{"compound": "4H-silicon carbide", "system": "Sb_C, polytype 4H, h site of the C sublattice, defect charge +1", "method": "HSE06 (partly with r2SCAN force constants) + T-matrix", "remark": "not checked against measurements; the defect's scattering is probably a little low; a charged defect's resonance can depend on the cell's size; from a small supercell, whose images affect the defect strongly", "lowest resonance frequency in phonon scattering from the phase shifts, including broad resonances [THz]": 4.2}